tetragonal ISb2Te2 in I4/mmm, No. 139; r²SCAN, from the Fermi surface; mean plasma frequency 5.58 eV
orthorhombic Al4Ir in Cmmm, No. 65; r²SCAN, from the Fermi surface; mean plasma frequency 4.47 eV
trigonal GeSb2 in P-3m1, No. 164; r²SCAN+rVV10, from the Fermi surface; mean plasma frequency 10.82 eV
Cu2Ag2Sn in R-3m; r²SCAN+rVV10, from the Fermi surface; mean plasma frequency 7.68 eV
orthorhombic AgCd3 in Pmmn, No. 59; r²SCAN, from the Fermi surface; mean plasma frequency 8.05 eV
In4Se in I4/m; r²SCAN+rVV10, from the Fermi surface; mean plasma frequency 6.20 eV
cubic SbTi3; r²SCAN, from the Fermi surface; mean plasma frequency 2.90 eV
In4Sn3 in R-3m; r²SCAN, from the Fermi surface; mean plasma frequency 8.38 eV
PtGaO2 in P63/mmc; r²SCAN, from the Fermi surface; mean plasma frequency 4.55 eV
cubic MgO6SnSr2 in Fm-3m, No. 225; r²SCAN, from the Fermi surface; mean plasma frequency 2.28 eV
orthorhombic AuGe in Cmcm, No. 63; r²SCAN, from the Fermi surface; mean plasma frequency 6.45 eV
Ag3Zn5Al3 in R3m; r²SCAN, from the Fermi surface; mean plasma frequency 6.55 eV
tetragonal NiPt2Ti in P4/mmm, No. 123; r²SCAN, from the Fermi surface; mean plasma frequency 2.57 eV
NbCoGe in Pnma; r²SCAN, from the Fermi surface; mean plasma frequency 1.53 eV
cubic Cu3In in Pm-3m, No. 221; r²SCAN+rVV10, from the Fermi surface; mean plasma frequency 9.17 eV
rhombohedral AuGaK2 in R3m, No. 160; r²SCAN+rVV10, from the Fermi surface; mean plasma frequency 4.81 eV
BaFe4P12 in Im-3; r²SCAN, from the Fermi surface; mean plasma frequency 1.36 eV
rhombohedral IMo3Te3 in R-3, No. 148; r²SCAN, from the Fermi surface; mean plasma frequency 1.17 eV
Ta12C7N in P1; r²SCAN, from the Fermi surface; mean plasma frequency 3.11 eV
eta-Cu3OTi3; r²SCAN, from the Fermi surface; mean plasma frequency 2.63 eV
hexagonal Cs4Pd in P-6m2, No. 187; r²SCAN+rVV10, from the Fermi surface; mean plasma frequency 1.89 eV
orthorhombic Al5Ca2Zn3 in Ibam, No. 72; r²SCAN, from the Fermi surface; mean plasma frequency 4.56 eV
Cd3In4Al in I4/mmm; r²SCAN+rVV10, from the Fermi surface; mean plasma frequency 9.39 eV
trigonal Al3C7Hf4Si in P3m1, No. 156; r²SCAN, from the Fermi surface; mean plasma frequency 3.03 eV
trigonal C9Hf14Zr2 in P3m1, No. 156; r²SCAN, from the Fermi surface; mean plasma frequency 2.63 eV
hexagonal HgS2Ti in P6_3/mmc, No. 194; r²SCAN, from the Fermi surface; mean plasma frequency 1.87 eV
trigonal Ga2Ni2Ti in P-3m1, No. 164; r²SCAN, from the Fermi surface; mean plasma frequency 2.31 eV
hexagonal ScTiZr in P-6m2, No. 187; r²SCAN+rVV10, from the Fermi surface; mean plasma frequency 2.81 eV
rhombohedral LiMgO6TiW in R3, No. 146; r²SCAN+rVV10, from the Fermi surface; mean plasma frequency 2.02 eV
Li5Ir4F in P2/m; r²SCAN+rVV10, from the Fermi surface; mean plasma frequency 3.69 eV
orthorhombic NiTe2 in Pnma, No. 62; r²SCAN, from the Fermi surface; mean plasma frequency 3.83 eV
orthorhombic Ge2Zr in Cmcm, No. 63; r²SCAN, from the Fermi surface; mean plasma frequency 3.48 eV